tetragonal barium tungsten oxide [#141], (110) facet, 11.3 Å film | DFT (r2SCAN) | specific surface energy 0.4 J/m²
orthorhombic ordered InTe0.5S0.5 [#31], (100) facet, 6.3 Å film | rev-vdW-DF2 (remark: doubtful: it includes the strain energy of another functional's geometry) | specific surface energy 0.6 J/m²
tetragonal ScIrSi3 (scandium iridium silicide) [#107], (100) facet, 8.1 Å film | DFT (LDA) (remark: doubtful: it includes the strain energy of another functional's geometry) | specific surface energy 1.3 J/m²
molybdenum, (001) facet, 7.8 Å film | RPBE (remark: doubtful: it includes the strain energy of another functional's geometry) | specific surface energy 3.2 J/m²; vs experimental value: Mo (Im-3m): mean surface energy 1.96 J/m² (solid at melting point)
monoclinic ordered Hf0.5Ti0.5N [#12], (010) facet, 9.3 Å film | DFT (PBEsol) | specific surface energy 2.9 J/m²
tetragonal Cs5Sr2Sb3 (cesium strontium antimonide) [#139], (100) facet, 8.8 Å film | SevenNet-l3i5 (machine-learned potential) | specific surface energy 0.1 J/m²
tetragonal Sr2CuO2Br2 [#139], (100) facet, 4.0 Å film | DFT (LDA) | specific surface energy 1.0 J/m²
cubic intermetallic NbCoPb [#216], (110) facet, 8.5 Å film | r2SCAN+rVV10 (remark: doubtful: it includes the strain energy of another functional's geometry) | specific surface energy 2.2 J/m²
PbSnS2 [R-3m], (10-10) surface, 7.1 Å film | DFT (LDA) (remark: doubtful: it includes the strain energy of another functional's geometry) | specific surface energy 0.5 J/m²
monoclinic intermetallic Ta5Nb [#10], (100) facet, 8.5 Å film | PET-OMat-S (machine-learned potential) | specific surface energy 2.5 J/m²
orthorhombic molybdenum tetraboride [#71], (110) facet, 10.2 Å film | PW91 (remark: doubtful: it includes the strain energy of another functional's geometry) | specific surface energy 1.9 J/m²
orthorhombic ordered W0.5Mo0.5Si2 [#74], (110) facet, 5.9 Å film | r2SCAN+SOC (remark: doubtful: it includes the strain energy of another functional's geometry) | specific surface energy 2.5 J/m²
ScGaN2 [P3m1], (11-20) surface, 5.0 Å film | DFT (r2SCAN) | specific surface energy 1.6 J/m²
orthorhombic intermetallic CoPtNi [#44], (010) facet, 7.2 Å film | DFT (PBEsol) | specific surface energy 2.6 J/m²
W2Mo5 [C2/m], (001) surface, 10.3 Å film | DFT (r2SCAN) (remark: doubtful: it includes the strain energy of another functional's geometry) | specific surface energy 3.6 J/m²
monoclinic copper indium ditelluride [#12], (010) facet, 4.1 Å film | PET-OMAD-S (machine-learned potential) | specific surface energy 0.3 J/m²
aluminium, (111) facet, 13.8 Å film | DFT (LDA) (remark: doubtful: it includes the strain energy of another functional's geometry) | specific surface energy 1.0 J/m²; vs experimental value: Al (fcc, Fm-3m): mean surface energy 1.1 J/m²
tetragonal ordered Hf0.25Ti0.75 [#123], (110) facet, 4.2 Å film | MACE-MPA-0 (machine-learned potential) | specific surface energy 1.4 J/m²
L12 Zr3Al, (111) facet, 5.1 Å film | DFT (r2SCAN) (remark: doubtful: it includes the strain energy of another functional's geometry) | specific surface energy 1.8 J/m²
trigonal ordered CuGa0.5Al0.5O2 [#164], (11-20) facet, 7.4 Å film | DFT (PBEsol) (remark: doubtful: it includes the strain energy of another functional's geometry) | specific surface energy 1.5 J/m²
tetragonal intermetallic LaCuAl3 [#107], (100) facet, 8.6 Å film | PET-OMat-S (machine-learned potential) | specific surface energy 1.2 J/m²
Na4AgCl5 [Immm], (100) surface, 4.0 Å film | DFT (PBE) | specific surface energy 0.2 J/m²
orthorhombic Ba2PdO3 (barium palladium oxide) [#71], (010) facet, 4.1 Å film | DFT (PBE) | specific surface energy 0.6 J/m²
hexagonal cadmium(II) sulfide, (10-10) facet, 7.3 Å film | DFT (r2SCAN) (remark: doubtful: it includes the strain energy of another functional's geometry) | specific surface energy 0.4 J/m²
tetragonal GaAl2As3 (gallium aluminum arsenide) [#119], (100) facet, 10.0 Å film | DFT (PBEsol) | specific surface energy 0.8 J/m²
tetragonal intermetallic Mn2ZnAl [#123], (110) facet, 3.8 Å film | revPBE (remark: doubtful: it includes the strain energy of another functional's geometry) | specific surface energy 1.8 J/m²
FeNiB2 [Pmn21], (010) surface, 10.2 Å film | DFT (PBEsol) | specific surface energy 2.8 J/m²
hexagonal intermetallic Li2MgPb [#194], (0001) facet, 8.6 Å film | DFT (PBEsol) | specific surface energy 0.3 J/m²
HfMoN2 [P-6m2], (11-20) surface, 6.0 Å film | DFT (PBEsol) | specific surface energy 1.9 J/m²
rhombohedral Mo2P2O [#166], (0001) facet, 12.4 Å film | DFT (r2SCAN) (remark: doubtful: it includes the strain energy of another functional's geometry) | specific surface energy 0.7 J/m²
face-centered cubic ruthenium metal, (110) facet, 5.3 Å film | PET-MAD-S 1.6 (machine-learned potential) | specific surface energy 3.1 J/m²
NbP [I41md], (110) surface, 4.7 Å film | DFT (LDA) | specific surface energy 2.4 J/m²